Simulation summary

cubic gallium monoarsenide, As_i defect, charge 0, spin 1/2, about Cs symmetry, nucleus: As with 4 Ga at 2.43 to 2.48 Å, 4.63 Å from the atom with the most spin, mean of 2 alike by DD-PBE0 on HSE06 geometries (remark: the isotropic part lacks core polarization) → Fermi contact hyperfine constant of ⁷⁵As 112 MHz, ⁷⁵As anisotropic HFCC (A∥ − A_iso)/2 12.0 MHz